gas-phase ion-pair formation e⁻ + Rh(NMe2) → Rh⁻ + NMe2⁺ (rearranged) + e⁻ by PBE0-D3(BJ)//ωB97X-D3(BJ) (remark: not checked against measurements; an atom's spin-orbit lowering may be too small) -> E_th (thermochemical, 0 K) 7.10 eV